Simulation summary

Within r2SCAN, Ca3Mg2Pt3In (space group Amm2) is found to have a worst-axis resistivity scaling figure of merit ρ0 × λ of 20.6 ×10⁻¹⁶ Ω m².